{"formula": "Cs2S5", "sg": "C2/m, #12", "xc": "r2SCAN", "average distance from the S site to its first coordination shell [angstrom]": 2.617}
{"formula": "ZrWGe", "sg": "P4/nmm, #129", "xc": "PBEsol+SOC", "remark": "doubtful: it includes the strain energy of another functional's geometry", "ΔEf [eV per atom]": -0.49}